formula & space group & system & functional & remark & result \\
\hline
InAs & - & B atom occupying an As lattice site, charge -2, no free-carrier scattering, 1e20 defects/cm³ & PBEsol (partly with r²SCAN force constants) + T-matrix and Boltzmann transport & the same calculation in r2SCAN missed its lab check on dopants that give free carriers; the defect's scattering is probably a little low; the host's gap nearly or wholly closes in this functional & average rate of phonon scattering by defects at 0.5 THz from bond-stiffness changes alone 0.041 ns⁻¹; average rate of phonon scattering by defects at 1 THz from bond-stiffness changes alone 1.8 ns⁻¹; average rate of phonon scattering by defects at 1.5 THz from bond-stiffness changes alone 39 ns⁻¹; average rate of phonon scattering by defects at 2 THz from bond-stiffness changes alone 51 ns⁻¹ \\
beta-Ga2O3 & C2/m & N on O's site, threefold (two tetrahedral Ga neighbors) O site, charge -1, no free-carrier scattering, 1e20 defects/cm³ & HSE06 (partly with r²SCAN force constants) + T-matrix and Boltzmann transport & the same calculation in r2SCAN missed its lab check on dopants that give free carriers; the defect's scattering is probably a little low & average rate of phonon scattering by defects at 1.5 THz from bond-stiffness changes alone 0.26 ns⁻¹; average rate of phonon scattering by defects at 2 THz from bond-stiffness changes alone 1.4 ns⁻¹; average rate of phonon scattering by defects at 3 THz from bond-stiffness changes alone 4.6 ns⁻¹; average rate of phonon scattering by defects at 4 THz from bond-stiffness changes alone 22 ns⁻¹; average rate of phonon scattering by defects at 6 THz from bond-stiffness changes alone 36 ns⁻¹ \\